monoclinic hafnium oxide in P2₁/c, N_O–Ti_Hf complex, charge +2, spin 1/2, on the O site with 3 Hf at a mean 2.08 Å, about C1 symmetry, nucleus: Hf with 6 O at 2.04 to 2.23 Å and 1 N at 2.34 Å, 2.34 Å from the atom with the most spin
functional: HSE06 hybrid DFT
net unpaired spin inside the atomic Voronoi polyhedron: -0.004 electrons
d-orbital spin population in the atom's PAW sphere: -0.005 electrons

reconstructed (101) surface of α-cristobalite SiO₂ with NH₂, with 3.7 HF per nm² adsorbed, 1.63 nm² surface cell
functional: r2SCAN+rVV10
remark: the surface is metastable, as it has a lower form
⟨q_Bader⟩ before modification, surface N sites taking up 1 added H: -1.61 e
mean QTAIM (Bader) atomic charge of surface N in the modified surface, 1 added H attached: -1.11 e